Calculated properties

1. monoclinic Ba<sub>3</sub>Ag<sub>2</sub>Te<sub>4</sub> (C2/m, no. 12), n-type conduction: r2SCAN + SOC Seebeck coefficient S at T = 600 K and doping concentration 1e+18 cm⁻³ -553 μV K⁻¹, Seebeck coefficient S at T = 600 K and doping concentration 1e+19 cm⁻³ -356 μV K⁻¹, Seebeck coefficient S at T = 600 K and doping concentration 1e+20 cm⁻³ -172 μV K⁻¹, Seebeck coefficient S at T = 600 K and doping concentration 1e+21 cm⁻³ -50 μV K⁻¹
2. monoclinic Ba<sub>2</sub>CaSnTe<sub>4</sub> (P2/m, no. 10): DFT-HSE06 electronic part of the relative permittivity (ε<sub>el</sub>) 7.46, refraction index 2.73, birefringence δ 0.134, sub-bandgap reflectance 0.215, electronic polarizability α<sub>e</sub> 48.8 Å³ per formula unit
3. monoclinic Ru<sub>2</sub>SbAs<sub>3</sub> (Pm, no. 6), hole transport: r2SCAN + SOC (remark: The undoped crystal's own electrons and holes change the coefficient by 10 μV/K or more up to 10¹⁹ per cm³ at 600 K and up to 10²⁰ at 900 K, and the second set's often at heavier doping and lower temperature too. Those values hang on the gap, and on giving electrons and holes the same relaxation time. r2SCAN usually makes a gap too narrow. HSE06 gives these bands a gap of 0.64 eV) Seebeck coefficient S at T = 300 K and doping concentration 1e+18 cm⁻³ 527 μV K⁻¹, Seebeck coefficient S at T = 300 K and doping concentration 1e+19 cm⁻³ 343 μV K⁻¹, Seebeck coefficient S at T = 300 K and doping concentration 1e+20 cm⁻³ 178 μV K⁻¹, Seebeck coefficient S at T = 300 K and doping concentration 1e+21 cm⁻³ 63 μV K⁻¹
4. tetragonal Sr<sub>3</sub>Mn<sub>2</sub>O<sub>6</sub> (I4/mmm, no. 139), at 600 kelvin: r2SCAN+U κ<sub>L</sub> 3.0 W m⁻¹ K⁻¹, isotope-pure lattice thermal conductivity (LTC) 3.0 W m⁻¹ K⁻¹, lattice thermal conductivity κ<sub>L</sub> for 100 nm grains 2.5 W m⁻¹ K⁻¹, phonon thermal diffusivity 1.0 mm²/s, ρc_v 2.92 MJ/(m³ K), heat-capacity-weighted anharmonic linewidth (% of frequency) 5.1